Within r²SCAN shifted to the HSE06 gap, GdAuO3 (space group Pbcm) is found to have a static index of refraction (electronic only) of 2.27, an ε_inf of 5.18, a RI at 589 nm of 2.36, an optical birefringence (λ → ∞) of 0.297, a Δn(589 nm) of 0.345 and a V-number of 20.
Within r²SCAN+U+rVV10 shifted to the HSE06 gap, RbHgMnCl5 (space group C2/c) is found to have a static index of refraction (electronic only) of 1.80, an ε_inf of 3.24, a RI at 589 nm of 1.85, an optical birefringence (λ → ∞) of 0.077, a Δn(589 nm) of 0.089 and a V-number of 19.
Within r²SCAN+rVV10 shifted to the HSE06 gap, CrPSeS3 (space group C2/m) is found to have a static index of refraction (electronic only) of 2.68, an ε_inf of 7.19, a RI at 589 nm of 2.98, an optical birefringence (λ → ∞) of 0.378, a Δn(589 nm) of 0.549 and an absorption threshold for vertical transitions at α = 1 μm⁻¹ of 2.62 eV.
Ba3Hf2Se7 (space group I4/mmm) was studied in r²SCAN+rVV10 shifted to the HSE06 gap, where its static index of refraction (electronic only) equals 2.79, its ε_inf equals 7.78, its RI at 589 nm equals 3.37, its optical birefringence (λ → ∞) equals 0.047, its Δn(589 nm) equals 0.072 and its absorption threshold for vertical transitions at α = 1 μm⁻¹ equals 1.39 eV.
chalcopyrite CuFeS2 was studied in r²SCAN shifted to the HSE06 gap, where its static index of refraction (electronic only) equals 3.46, its ε_inf equals 12.0, its RI at 589 nm equals 5.04, its optical birefringence (λ → ∞) equals 0.000, its Δn(589 nm) equals 0.104 and its absorption threshold for vertical transitions at α = 1 μm⁻¹ equals 1.71 eV.
NiMn2Fe3(PO4)6 (space group P1) was studied in r²SCAN+U shifted to the HSE06 gap, where its static index of refraction (electronic only) equals 2.21, its ε_inf equals 4.91, its RI at 589 nm equals 2.10, its optical birefringence (λ → ∞) equals 0.520, its Δn(589 nm) equals 0.856 and its absorption threshold for vertical transitions at α = 1 μm⁻¹ equals 1.42 eV.
Within r²SCAN+rVV10 shifted to the HSE06 gap, Rb2PrTmS4 (space group P2/m) is found to have a static index of refraction (electronic only) of 2.16, an ε_inf of 4.66, a RI at 589 nm of 2.26, an optical birefringence (λ → ∞) of 0.101, a Δn(589 nm) of 0.129 and a V-number of 14.
Ba3B6O11(OH)2 (space group Pc) was studied in r²SCAN shifted to the HSE06 gap, where its static index of refraction (electronic only) equals 1.66, its ε_inf equals 2.76, its RI at 589 nm equals 1.67, its optical birefringence (λ → ∞) equals 0.012, its Δn(589 nm) equals 0.012 and its V-number equals 73.
Cs2CePd3F12 (space group R-3m) was studied in r²SCAN shifted to the HSE06 gap, where its static index of refraction (electronic only) equals 1.68, its ε_inf equals 2.84, its RI at 589 nm equals 1.74, its optical birefringence (λ → ∞) equals 0.182, its Δn(589 nm) equals 0.231 and its V-number equals 14.
Within r²SCAN shifted to the HSE06 gap with spin–orbit coupling, Hf3Pt4Bi4 (space group I-42m) is found to have a static index of refraction (electronic only) of 4.44, an ε_inf of 19.7, a RI at 589 nm of 4.92, an optical birefringence (λ → ∞) of 0.154, a Δn(589 nm) of 0.369 and an absorption threshold for vertical transitions at α = 1 μm⁻¹ of 0.71 eV.
Within r²SCAN shifted to the HSE06 gap, SrHClF2 (space group P2_1/m) is found to have a static index of refraction (electronic only) of 1.61, an ε_inf of 2.58, a RI at 589 nm of 1.62, an optical birefringence (λ → ∞) of 0.059, a Δn(589 nm) of 0.061 and a V-number of 64.
Cs2PoBr2Cl4 (space group I4/mmm) was studied in r²SCAN shifted to the HSE06 gap with spin–orbit coupling, where its static index of refraction (electronic only) equals 2.04, its ε_inf equals 4.17, its RI at 589 nm equals 2.21, its optical birefringence (λ → ∞) equals 0.152, its Δn(589 nm) equals 0.259 and its V-number equals 5.8.